First-principles data

## ilmenite nickel titanium oxide, point defect Cd_Ni, 1 in 8
GGA-PBEsol results
remark: not the ground state
substitution energy: -0.53 eV

## FePt2Ni in P4/mmm, Sn substituting for Ni, 1 in 8
MS1 results
remark: doubtful: it includes the strain energy of another functional's geometry
substitution energy: 0.10 eV